According to r2SCAN+rVV10, Au6AlP3 in P2_1/c has a magnetization M of 0.00 Bohr magnetons per atom.
At the r2SCAN+rVV10 level, a (111) slab of Co2CrGe in Fm-3m shows a surface energy γ of 2.87 J/m².
According to r²SCAN, Th2AsS in R-3m has a formation energy per atom of -1.82 eV per atom.
According to r2SCAN+U+rVV10, Ti2SnO4 in Imm2 has a magnetization M of 0.00 Bohr magnetons per atom.
According to r²SCAN, a (20-21) slab of LiHoGe in P-62m has a surface energy γ of 1.24 J/m².
According to r²SCAN, Zn2Be3O3Te2 in P321 has a volume per atom of 19.5 Å^3/atom.
According to r²SCAN, the (111) surface of RbPO3 in Cmcm (remark: perhaps lowered by a distortion) has a surface energy γ of 0.10 J/m².
At the GGA-PBEsol level, K2CoP in Amm2 shows a volume per atom of 24.9 Å^3/atom.